Task: estimate the rev-vdW-DF2 with spin-orbit coupling result for a 3-layer stack of α-In2Se3-type Ga2Se3 (fourfold side down) in AbBcA BaAcB AbBcA stacking (registry given bottom first, anions in caps) (remark: not checked against measurements; rough, as the gap is nearly or fully closed).
Answer: difference in mean electrostatic potential at the atomic sites (layer 2 minus layer 1, counted from the bottom) -548.9 mV and difference in mean electrostatic potential at the atomic sites (layer 3 minus layer 2, counted from the bottom) -491.0 mV

Q: What does r2SCAN+rVV10 give for the reaction GeCl2(g) + H* → GeHCl2* (insertion in a surface bond) at a surface Si atom on H-covered Si(111) (1.15 nm² cell)?
A: The TS distance between the Ge and Si atoms that become bonded is 2.44 Å, the TS distance between the Ge and H atoms that become bonded is 1.72 Å, the d(Si–H) at the TS (bond cleaved) is 1.92 Å and the lower bound on the imaginary mode frequency at the first-order saddle point is 272 cm-1.

Q: What does TASK give for a near-interface Ga vacancy, Al2SiO5 on (0001) GaN (depth 3.5 Å in the GaN, Ga-polar (0001) face against Al2SiO5, interface 1) (remark: one site in one model; the same calculation in HSE06 missed its lab check)?
A: The ε(-2/-3) − E_VBM, GaN is 1.92 eV.

Task: estimate the r2SCAN+rVV10 result for a gain peak (mostly the O-H stretch of weakly hydrogen-bonded OH bonded to Si; the higher in wavenumber of 2 such) in the infrared difference spectrum (after less before, reacting groups only, field normal to the surface, 20 cm-1 line width) of the step O-H* + BCl3 → O-BCl2* + HCl on hydroxylated α-cristobalite SiO2(101) (single silanols, 4.9 OH/nm²) (computational cell 1.6 nm² in area) (remark: such values missed their lab check in r2SCAN+rVV10; the product may have lower forms).
Answer: harmonic wavenumber 3750 cm-1

Task: estimate the HSE result for a N atom occupying an O lattice site paired with a C atom occupying an O lattice site in monoclinic ZrO2 (charge 0, spin 1/2, on the O site with 4 Zr at a mean 2.21 Å and the O site with 3 Zr at a mean 2.09 Å, about C1 symmetry, nucleus: C with 1 N at 1.41 Å and 4 Zr at 2.13 to 2.46 Å, part of the defect, 1.41 Å from the atom with the most spin) (remark: this charge is never the stable one).
Answer: ¹³C isotropic hyperfine parameter a_iso 4.98 MHz, ¹³C anisotropic hyperfine parameter b (A∥ = a + 2b) 30.4 MHz, integrated spin magnetization in the atom's Voronoi volume 0.356 electrons, local s-channel spin population (PAW-sphere projection) 0.006 electrons and p-projected spin magnetization within the atom's PAW sphere 0.155 electrons

Q: What does HSE give for V_O near the GeO2/Ge(110) interface (a-GeO2 side, 0.6 Å from interface 1, site with 2 Ge nearest neighbors) (remark: one site in one model; this method missed its lab check)?
A: The effective correlation energy U_eff at charge state +1 is -0.33 eV.

Task: estimate the HSE06-D3//r2SCAN+rVV10 result for XeF2 adsorbed on bare GaN(10-10) (coverage 1.01 per nm², reacted: split into Xe (unbound) and 2 × F (on Ga), 2 Xe-F bonds opened) (remark: not checked against measurements; other products may be lower).
Answer: reactive adsorption energy E_ads vs. gas-phase adsorbate (more negative = stronger binding) -5.26 eV

Q: What does r²SCAN give for interstitial Ru next to a vacancy of Al in Ni2Al3 [P-3m1] (vacancy on the 2d Al site, in a hole beside the vacant site)?
A: The Ω_rel (supercell size: 180 sites) is 0.9 Å³, the d_min(defect–Al) is 2.48 Å, the offset of the Ru atom from the centre of the vacant lattice site is 2.40 Å and the QTAIM charge of the Ru defect atom is -2.58 e.

Q: What does PBEsol ΔSCF on r2SCAN+rVV10 geometries give for a C atom (in C2H6In; bonded to 3 H and In; C-In 2.17 Å) of the adsorbed product of the step InMe3 → InMe2* + Me* on bare InP (110) substrate (0.68 nm⁻² coverage) (remark: its lab check passed, but had no case like this; the product may have lower forms)?
A: The C 1s core-level binding energy (CLBE, from the surface's pre-adsorption vacuum level, aligned to one measured peak) is 288.81 eV.

Task: estimate the PBEsol at r2SCAN's lattice result for H in an interstitial position paired with a N atom occupying an O lattice site in rutile GeO2 [P42/mnm] (charge 0, Cs symmetry, local vibrational mode: the highest of 3, mainly a stretch of N-H).
Answer: harmonic wavenumber 3216 cm-1

Q: What does B3LYP-D4/C-PCM with 12 explicit outer waters give for [Cu(C2H8N2)3]²⁺ in aqueous solution (octahedral, doublet, ligand bound by 6 amine N; ligand, in any protonation state: ethylenediamine)?
A: The avg. d(Cu–N_amine) is 2.204 Å, the number of H-bonds donated to outer-shell waters is 5 and the number of hydrogen bonds donated to the solute by outer-shell water molecules is 0.00.

Q: What does optB88-vdW//rev-vdW-DF2 give for W(CH3)6 adsorbed on Si-terminated tetragonal WSi2(112) precovered with 14.5 Si per nm² (1.24 nm² cell) (remark: the same calculation in rev-vdW-DF2 missed its lab check on clean surfaces; an adsorbed state may be short-lived; the search may have missed a lower arrangement of the layer)?
A: The adsorption energy ΔE_ads (exothermic negative) is -0.79 eV.

Task: estimate the r²SCAN result for an O atom (bonded to 2 In and 2 Ga; 2.74 Å from the defect) at an O vacancy with one H 3.4 Å away (charge +1; as H on metal; the missing O was bonded to 1 In and 3 Ga; the metals nearest to the vacant site are Ga at 1.8 Å, Ga at 2.0 Å, Ga at 2.2 Å, In at 2.7 Å and Ga at 3.3 Å) in amorphous In-Ga-O with In:Ga = 1:2 (remark: such values missed their lab check; a learned potential made the glass).
Answer: ¹⁷O NMR quadrupolar coupling parameter C_Q -2.10 MHz and η_Q 0.83

Task: estimate the r2SCAN+rVV10 result for a free-standing (01-11) film of 6 cation layers cut from hexagonal (P-3m1) La2O3 (indexed on a 3.9 × 3.9 × 6.1 Å cell, 2×1 cell, with 8 H2O taken up on each face per 55 Å² cell) (remark: this method missed its lab check).
Answer: E_surf (mean of both faces, relative to the crystal and free H2O at 0 K) -1.53 J/m^2 and integral adsorption energy per H2O, starting from the uncovered film (negative for exothermic uptake) -1.053 eV

Q: What does r2SCAN ΔSCF on r2SCAN+rVV10 geometries give for a surface Ti atom (bonded to H and 5 N; 0.1 Å below the adsorbate-free surface's top heavy atom) beside reacted SiH3Cl (split into SiH3 (on N and Ti) and Cl (on Ti)) on bare TiN (100) substrate (0.86 nm⁻² coverage) (remark: its lab check passed, but had no case like this; its calibration, in a metal, may not carry over; other products may be lower)?
A: The Ti 2p3/2 core-level binding energy (CLBE, Fermi-level reference, aligned to one measured peak) is 454.68 eV.

Task: estimate the GGA-PBEsol result for the band of the C-O stretch of O bonded to C and W (one mode per cell) at the reacting site after the step Mo(CO)6 → Mo(CO)5* + CO* on W(110) with no preadsorbed species (computational cell 1.1 nm² in area) (remark: the product may have lower forms).
Answer: mean bond length ⟨r⟩ of the stretching bonds 1.316 Å

Q: What does rev-vdW-DF2 give for the adsorbate cyclo[C(CH2CH3)CH2CH2CHCH] on a RuAl(110) slab with Al and Ru both in the terminating layer?
A: The shortest C–Ru bond length between adsorbate and surface is 2.14 Å, the shortest H–Ru bond length between adsorbate and surface is 1.90 Å, the longest C–C bond in the adsorbed species is 1.55 Å and the r(C–H) within the adsorbate is 1.17 Å.

Q: What does ωB97X-D3(BJ) give for the gas-phase ligand exchange Rh(acac)(cod) + BCl3 → Rh(cod)Cl + BCl2OC(CH3)(CHC(CH3)(O)) (acac: acetylacetonate, cod: 1,5-cyclooctadiene)?
A: The singlet TS entropy with respect to the isolated reactants (step 1 of 2, 298 K, 1 bar) is -174.5 J/(mol K) and the ΔZPE‡ relative to separated reactants (singlet path, step 1 of 2) is 0.8 kJ/mol.

Task: estimate the r2SCAN+rVV10 result for SiMe3Cl adsorbed on bare α-Al2O3(1-102) (coverage 0.82 per nm², reacted: split into SiC3H9 (on O) and Cl (on Al), 1 Si-Cl bond opened) (remark: not checked against measurements; other products may be lower).
Answer: reactive adsorption energy E_ads vs. gas-phase adsorbate (more negative = stronger binding) -1.63 eV

Task: estimate the ωB97M-V/SMD//B3LYP-D4 with no outer waters result for aqueous [Ti(C2H6O7P2)(H2O)4]⁺ (octahedral, doublet, ligand bound by 2 phosphoryl O, protonated at alcohol O and phosphoryl O ×2; ligand, in any protonation state: 1-hydroxyethane-1,1-diphosphonate).
Answer: Ti charge in Knizia's intrinsic atomic orbital scheme 1.44 e, ligand IAO charge, 1-hydroxyethane-1,1-diphosphonate -1.20 e, mean IAO charge of the aqua ligands 0.19 e, most positive IAO partial charge among the hydrogen atoms 0.449 e and Ti spin population 0.97

Task: estimate the r2SCAN+rVV10 result for a free-standing (-111) film of 6 cation layers cut from monoclinic (P21/c) HfO2 (with 2 H2O taken up on each face, doped with 1 Al for Hf and 1 interstitial H per 44 Å² cell, dopants in the outermost cation layer) (remark: this method missed its lab check).
Answer: ΔE_seg vs. mid-slab site (< 0 if segregation is favored) -0.853 eV per Al

Task: estimate the r²SCAN result for a Si atom occupying a Hf lattice site paired with a Mg atom occupying a Hf lattice site in orthorhombic Hf1 O2 [Pca21] (C1-symmetric defect with net charge -3).
Answer: interatomic distance d_Si–O from the defect Si, averaged over 3 adjacent O atoms 1.679 Å and net integrated spin magnetization 1 Bohr magnetons

Q: What does GGA-PBEsol give for the band of the rock of CH3 bonded to C (mixed with the twist of CH2 bonded to C and Zn; the 3rd highest in wavenumber of 4 such; 3 modes per cell) at the reacting site after the step ZnEt2 → ZnEt* + Et* on Ru(0001) covered by a quarter monolayer of hcp-hollow O in a (2×2) structure (computational cell 1.0 nm² in area) (remark: not checked against measurements; the product may have lower forms)?
A: The IR intensity per cell with the field normal to the surface is 2.8 km/mol.

Task: estimate the r2SCAN on HSE06 geometries result for an In atom occupying a Sn lattice site paired with an In atom occupying a Sn lattice site in rutile SnO2 (charge +1, spin 3/2, about C1 symmetry, nucleus: Sn with 6 O at 2.01 to 2.17 Å, 3.79 Å from the atom with the most spin) (remark: a lower, rearranged state exists; a state with opposed spins is lower; the ground state is unsure; the isotropic part lacks core polarization).
Answer: isotropic component of the tin-119 hyperfine tensor 45.2 MHz and anisotropic ¹¹⁹Sn hyperfine coupling constant b (A∥ = a + 2b) 1.70 MHz

Q: What does LAK ΔSCF on r2SCAN geometries give for an O atom (bonded to 1 Al at 2.01 Å, 1 Ti at 2.03 Å and 2 Hf at 2.09 to 2.12 Å; 2.4 Å from the defect's centre; 1.5 Å into the monoclinic HfO2(001) from the electrode's outer plane) at interstitial H (1.8 Å into the monoclinic HfO2(001) from the electrode's outer plane) in a stack of monoclinic HfO2(001) slab confined between the (001) faces of two Ti3AlC electrodes (remark: atoms' shifts narrowly missed their lab check; one small model of the interface; the stack's own moments are left out)?
A: The O 1s core-level shift (CLS) referenced to the same atom in the defect-free cell is 0.29 eV.

Task: estimate the GGA-PBEsol result for polar orthorhombic (Pca21) HfO2 with N on 3.12% of the anion sites and compensating vacancies on 1.56% of the O sites (clamped to the polar phase's (001) plane at -2% biaxial strain, in its own lowest orientation, Hf32O61N2 cell) (remark: not checked against measurements).
Answer: shortest cell edge in the pseudocubic setting 4.919 Å, intermediate edge length of the pseudocubic cell 5.120 Å and longest edge of the pseudocubic cell 5.248 Å

Q: What does r²SCAN give for Ru diffusion by exchange with a vacancy in orthorhombic Ir1 Si1 [Pnma] (substitutional on the Ir site, paired with an Ir vacancy, b < a < c setting) (remark: this method missed its lab check; an upper bound)?
A: The Q at fixed vacancy concentration is 2.87 eV.

Q: What does LAK ΔSCF on r2SCAN geometries give for a Ga atom (neighbours O at 1.84, 1.89 and 1.90 Å; H at 1.53 Å; nearest metal Zn at 2.83 Å; 1.53 Å from the defect) at an O vacancy holding one H (charge +1; as H on metal; the missing O was bonded to 3 Ga; nearest metals Ga at 1.7 Å, Ga at 2.7 Å, Ga at 2.8 Å, Ga at 3.1 Å and Ga at 3.4 Å) in amorphous Ga-Zn-O with Ga:Zn = 5:1 (remark: not checked against measurements; a learned potential made the glass; without the cell's charged background, about 0.2 eV higher per unit of positive charge)?
A: The gallium 2p core-level binding energy minus its mean value in the film without defects is -0.12 eV.

Q: What does r2SCAN ΔSCF give for a Ga atom (with a share of the trapped electrons; neighbours O at 1.89, 1.92 and 1.96 Å; nearest metal Zn at 2.56 Å; 1.62 Å from the defect) at an O vacancy (charge 0; the missing O was bonded to 1 Ga and 2 Zn; nearest metals Zn at 1.3 Å, Ga at 1.6 Å, Ga at 2.8 Å, Zn at 2.9 Å and Zn at 3.4 Å) in amorphous indium gallium zinc oxide with an atomic ratio of In:Ga:Zn = 1:3:6 (remark: not checked against measurements; a learned potential made the glass)?
A: The gallium 2p core-level binding energy minus its mean value in the film without defects is -0.52 eV.

Task: estimate the r²SCAN result for a free-standing 0.61 nm thick (110) film of Mo3Al [Pm-3n] (7 atomic layers, both faces Mo-terminated and cut 0.87 Å above the next Al layer, 300 K, current along [1-10]) (remark: not checked against measurements; magnetic here, unlike the bulk, perhaps spuriously; functionals differ widely on its moments).
Answer: ballistic electrical conductance per unit transverse length 3.20 G₀/nm, area-normalized ballistic conductance 0.404 ×10¹⁵ S/m², conductance per unit cross section relative to bulk in the ballistic limit 0.814, conductivity relative to bulk at the same constant relaxation time 0.557 and percentage of ballistic conductance carried by majority-spin electrons 46 %

Q: What does r2SCAN with semicore states give for an O atom (bonded to 2 In and 3 Zn at 2.11 to 2.21 Å) in amorphous In-Zn-O with In:Zn = 1:2 (undefected host, quenched structure no. 3) (remark: such values missed their lab check; a learned potential made the glass)?
A: The ¹⁷O NMR quadrupolar coupling parameter C_Q is -1.68 MHz.

Task: estimate the optB88-vdW//rev-vdW-DF2 result for the Langmuir–Hinshelwood step SiH4* + I* → SiH3* + HI* on the Si-terminated (10-11) plane of hexagonal-phase MoSi2 (remark: the same calculation in rev-vdW-DF2 missed its lab check; the surface itself rearranges; only an estimate, as no saddle converged).
Answer: barrier height from the separately adsorbed reactants 1.56 eV